Formula; Symmetry; System; Method; Remark; Result
c-silicon; -; nearest-neighbor Au_Si–C_i pair, charge -2, Cs symmetry, local vibrational mode: the highest of 2; HSE06 at r2SCAN's lattice; -; harmonic wavenumber (64-site cell, one k-point) 996 cm-1
α-quartz silicon dioxide; #154; nearest-neighbor N_O–Zr_Si pair, charge +2, C1 symmetry, local vibrational mode: the only one, mainly a stretch of O-N; HSE06 at r2SCAN's lattice; "its lab check passed, but had no case like this; may lie within the host's longitudinal optical band"; harmonic wavenumber 1386 cm-1